First-principles data

* CuCo₇ (space group P6̄m2): r2SCAN+rVV10 magnetization M 1.6 μB/atom
* Mg2Cu3Si-type Mn₂Co₃Ge, -1.5% (112̄0) biaxial strain: HSE magnetization M 2.2 μB/atom
* MnCoPt2Ni2 (space group P2): r²SCAN magnetization M 0.0 μB/atom
* V₃PO₇ (space group R3m), parallel spins: r²SCAN magnetization M 0.5 μB/atom
* NbMoO₅ (space group Amm2), P = 2 GPa: LDA magnetization M 0.0 μB/atom
* BaMgMnO₄ (space group I4mm): HSE magnetization M 0.0 μB/atom
* B20 manganese monogermanide, collinear uudd ordering: LDA magnetization M 0.0 μB/atom; vs measured: MnGe (B20, P213): saturation moment per atom 0.95 μB (in a saturating field, 5 K, approximate; field-induced technical saturation above about 13 T, helimagnet, magnetization curves)
* Cr₂AgN (space group Pmmn): GGA-PBEsol (remark: not the ground state) magnetization M 0.7 μB/atom
* Cs3RbIr2Cl2Br10 (space group Pmm2), at 8 GPa: GGA-PBEsol (remark: doubtful: the smearing may have much effect on the result) magnetization M 0.0 μB/atom
* Rb₂TlTb₃S₆ (space group C2/m): r²SCAN magnetization M 1.5 μB/atom
* neptunium dihydride (space group Fm3̄m), +1.6% (001) biaxial strain: GGA-PBEsol (remark: not the ground state) magnetization M 1.3 μB/atom
* TaWCo6 (space group Pmm2), -2% biaxial strain in the (001) plane: r²SCAN magnetization M 0.4 μB/atom